DFT results

V6Ru5Ir in P2/m, #10 / DFT (r2SCAN) / average V Bader charge 1.11 e / average Ru Bader charge -1.03 e / average Ir Bader charge -1.49 e
Ag3Au4Ga4 in P-1, #2 / DFT (r2SCAN) / average Ag Bader charge 0.16 e / average Au Bader charge -0.56 e / average Ga Bader charge 0.44 e
Mg5ZrAu6 in Immm / DFT (r2SCAN) / average Mg Bader charge 1.62 e / average Zr Bader charge 1.76 e / average Au Bader charge -1.64 e
Sc6Fe2Ir in Immm, #71 / DFT (r2SCAN) / average Sc Bader charge 1.18 e / average Fe Bader charge -1.88 e / average Ir Bader charge -3.30 e
Ca3InO in P63/mmc, #194 / DFT (r2SCAN) / average Ca Bader charge 1.34 e / average In Bader charge -2.47 e / average O Bader charge -1.54 e
BaSn3Te4 in Cmmm, #65 / r²SCAN+rVV10 / average Ba Bader charge 1.35 e / average Sn Bader charge 0.72 e / average Te Bader charge -0.88 e
ordered Sr0.5Ca1.5RuO4 in Iba2, #45 / DFT (r2SCAN) / average Sr Bader charge 1.58 e / average Ca Bader charge 1.59 e / average Ru Bader charge 1.82 e / average O Bader charge -1.25 e
La6SbAs3S2 in C2/m / r²SCAN+rVV10 / average La Bader charge 1.63 e / average Sb Bader charge -1.60 e / average As Bader charge -1.75 e / average S Bader charge -1.48 e
V2CrCo in P4/mmm, #123 / DFT (r2SCAN) / average V Bader charge 0.71 e / average Cr Bader charge -0.35 e / average Co Bader charge -1.07 e
Mg14ZnNiO16 in P4/mmm, #123 / r²SCAN+U / average Mg Bader charge 1.74 e / average Zn Bader charge 1.30 e / average Ni Bader charge 1.25 e / average O Bader charge -1.69 e
Ti3Ni4Zn2 in P-3m1, #164 / DFT (r2SCAN) / average Ti Bader charge 1.27 e / average Ni Bader charge -0.84 e / average Zn Bader charge -0.22 e
Ca2NiCu2 in Immm, #71 / DFT (r2SCAN) / average Ca Bader charge 1.29 e / average Ni Bader charge -0.96 e / average Cu Bader charge -0.81 e
nickel dinitrate in R-3, #148 / r²SCAN+U / average Ni Bader charge 1.44 e / average N Bader charge 0.93 e / average O Bader charge -0.55 e
MnTaTe4 in P-3m1, #164 / r²SCAN+rVV10 / average Mn Bader charge 0.85 e / average Ta Bader charge 1.33 e / average Te Bader charge -0.55 e
SrIrAl4 in Pmma, #51 / DFT (r2SCAN) / average Sr Bader charge 1.30 e / average Ir Bader charge -5.18 e / average Al Bader charge 0.97 e
CaRuB4 in Cmmm / DFT (r2SCAN) / average Ca Bader charge 1.38 e / average Ru Bader charge 0.16 e / average B Bader charge -0.39 e
Sr4FeSnO8 in P4/mmm / r²SCAN+U / average Sr Bader charge 1.60 e / average Fe Bader charge 1.94 e / average Sn Bader charge 2.60 e / average O Bader charge -1.37 e
BaS2F10 in C2/c, #15 / r²SCAN+rVV10 / average Ba Bader charge 1.77 e / average S Bader charge 2.51 e / average F Bader charge -0.68 e
LaPt9In2 in R-3m / DFT (r2SCAN) / average La Bader charge 1.78 e / average Pt Bader charge -0.40 e / average In Bader charge 0.89 e
Sc2Cr4Si3C3 in C2/c / DFT (r2SCAN) / average Sc Bader charge 1.61 e / average Cr Bader charge 0.98 e / average Si Bader charge -0.77 e / average C Bader charge -1.62 e
C12H16N2 in P21/c, #14 / r²SCAN+rVV10 / average C Bader charge 0.14 e / average H Bader charge 0.05 e / average N Bader charge -1.29 e
NaLa2InSe4 in P2/m / r²SCAN+rVV10 / average Na Bader charge 0.88 e / average La Bader charge 1.83 e / average In Bader charge 0.59 e / average Se Bader charge -1.28 e
TaFeSi in P-62m / DFT (r2SCAN) / average Ta Bader charge 1.15 e / average Fe Bader charge -0.15 e / average Si Bader charge -1.00 e
La4Si2Sb in I-42d, #122 / DFT (r2SCAN) / average La Bader charge 1.37 e / average Si Bader charge -1.90 e / average Sb Bader charge -1.68 e
TiRhGe in Pnma, #62 / DFT (r2SCAN) / average Ti Bader charge 1.45 e / average Rh Bader charge -0.96 e / average Ge Bader charge -0.49 e
Ti3Ga2Al in C2/c, #15 / DFT (r2SCAN) / average Ti Bader charge 0.95 e / average Ga Bader charge -1.14 e / average Al Bader charge -0.58 e
Mg3V4(PO4)6 in P-1, #2 / r²SCAN+U / average Mg Bader charge 1.78 e / average V Bader charge 2.04 e / average P Bader charge 3.89 e / average O Bader charge -1.54 e
C9H4ClNO4 in P21/c, #14 / r²SCAN+rVV10 / average C Bader charge 0.29 e / average H Bader charge 0.10 e / average O Bader charge -0.82 e / average N Bader charge 0.40 e / average Cl Bader charge -0.12 e
WCo in P63/mmc, #194 / DFT (r2SCAN) / average W Bader charge 0.36 e / average Co Bader charge -0.36 e
BiCm3O7 in Cmcm, #63 / DFT (r2SCAN) / average Bi Bader charge 2.57 e / mean net Bader charge per curium atom 2.15 e / average O Bader charge -1.29 e
Au5Bi2Sb2 in C2/m / r²SCAN+rVV10 / average Au Bader charge -0.44 e / average Bi Bader charge 0.58 e / average Sb Bader charge 0.52 e
Ti2Ta4C3S3 in C2/c / DFT (r2SCAN) / average Ti Bader charge 1.59 e / average Ta Bader charge 1.70 e / average C Bader charge -2.02 e / average S Bader charge -1.31 e